{"formula": "CeNiRh2B", "sg": "P4mm", "case": "(001) surface", "xc": "the study of adsorption in HSE06+D4 (starting from r2SCAN's structures)", "energy change on nitrogen adsorption using the HSE06 hybrid functional with Grimme's D4 dispersion [eV]": -1.44, "energy change on oxygen adsorption using the HSE06 hybrid functional with Grimme's D4 dispersion [eV]": -1.86, "HSE06+D4 adsorption energy difference (N minus O) [eV]": 0.413}
{"formula": "HfTiCu", "sg": "P4/nmm, #129", "case": "(110) facet", "xc": "the study of adsorption in HSE06+D4 (starting from r2SCAN's structures)", "energy change on nitrogen adsorption using the HSE06 hybrid functional with Grimme's D4 dispersion [eV]": -3.78}